DFT results

vdW-DF-cx run on orthorhombic PtTi3B4 (Pmmm) (remark: doubtful: it includes the strain energy of another functional's geometry) finished: E_form = -1.04 eV atom⁻¹